Calculated properties

formula & space group & case & functional & electronic density of states near the Fermi level (within about 0.4 eV) [states/eV per atom] & spin polarization near the Fermi level [%] & net spin magnetisation per cell [μB] & maximum local spin moment [μB] \\
\hline
B2FeNi3 & C2 & nickel-site zinc (next to 4 B, 4 Fe and 7 Ni), x_Zn = 8.33% & HSE06 & 0.278 & -22.38 & 11.64 & 2.962 \\